Within ωB97M-V//ωB97X-D3(BJ), the gas-phase formation of Br⁻ and InBr2(C2H4) from the loosely held adduct InBr3(C2H4)⁻ (remark: not checked against measurements) is found to have a fragmentation energy at 0 K of 2.08 eV.

the gas-phase dissociation Ti(NMe2)2(OH)2⁺ → Ti(NMe2)(OH)2 + NMe2⁺ (rearranged) was studied in ωB97M-V//ωB97X-D3(BJ) (remark: not checked against measurements), where its fragmentation energy at 0 K equals 1.65 eV.

the gas-phase dissociation MnCp(CO)(NCMe)⁺ → Mn(CO)(NCMe)⁺ (rearranged) + Cp (NCMe: acetonitrile) was studied in ωB97M-V//ωB97X-D3(BJ) (remark: not checked against measurements; a ground state's spin is unsure), where its fragmentation energy at 0 K equals 3.27 eV.

the gas-phase dissociation Sb(SiMe3)Cl2⁺ → SbCl2 + SiMe3⁺ was studied in ωB97M-V//ωB97X-D3(BJ) (remark: not checked against measurements), where its fragmentation energy at 0 K equals 0.61 eV.